Calculated properties

- MgSn2ZnO4 [P4mm]: SevenNet-0+D3(BJ) (machine-learned potential) heat of formation -1.57 eV per atom
- Mg17CoAl11 [Cm]: GGA-PBE cell length a 10.44 angstrom, lattice parameter b 14.86 angstrom, cell parameter along the c axis 8.922 angstrom, lattice parameter β (conventional cell) 125.0 °
- Li2RhIn [F-43m], at 5 GPa: GGA-PBE electronic DOS in a window of about ±0.2 eV centered on the Fermi energy 0.353 states/eV per atom, average Fermi velocity 7.568 10⁵ m/s
- BaSnF4 (barium tin fluoride) [No. 4]: GGA-PBEsol cell volume per atom 17.5 A^3/atom
- Nb2O5 (niobium oxide) [No. 59]: LAK average electron effective mass 0.78 m0 [measured: Nb2O5 (α): electron mass = 4 m_e (oxygen-deficient, n-type, Seebeck effect)]
- zinc-blende AlP [F-43m]: GGA-PBE Voigt–Reuss–Hill shear modulus 47.12 GPa, Young's modulus (Voigt–Reuss–Hill average) 118.8 GPa, stiffness matrix element C11 125.7 GPa, stiffness matrix element C12 61.26 GPa, stiffness matrix element C44 60.82 GPa
- intermetallic CoNiCu [No. 44], -1.5% biaxial strain in the (100) plane: SevenNet-l3i5 (machine-learned potential) strain energy per atom 6.805 meV atom⁻¹, average in-plane normal stress (+ tensile, − compressive) -6.689 GPa
- LaScTa2O8 [Cm], +2% uniaxial strain along [100]: GGA-PBEsol cell volume per atom 13.5 A^3/atom
- AuP2SbSe6 [No. 5], on the lattice of AgP2SbSe6: PBE+D3(BJ) average electron effective mass 0.55 m0
- SiGe3O8 [No. 71]: GLLB-SC calculated minimum direct energy gap 3.873 eV
- Y3InC (yttrium indium carbide) [No. 221], +2.4% biaxial strain in the (110) plane: r²SCAN cell volume per atom 24.7 A^3/atom
- Y2C2IBr, atomically thin sheet, +3% uniaxial strain in its plane, at right angles to a shortest lattice vector: LDA (remark: doubtful) WF 4.93 eV
- PdPtTe2 [P-3m1], at 2 GPa: r²SCAN electronic DOS in a window of about ±0.2 eV centered on the Fermi energy 0.479 states/eV per atom
- TaNb2P3 (tantalum niobium phosphide) [No. 139]: r²SCAN heat of formation -0.63 eV per atom
- CdRuP2 (cadmium ruthenium phosphide) [No. 160]: vdW-DF average Fermi velocity 3.333 10⁵ m/s
- InB2N2Sb [No. 156], at 6 GPa: r2SCAN+rVV10 electronic DOS in a window of about ±0.2 eV centered on the Fermi energy 0.122 states/eV per atom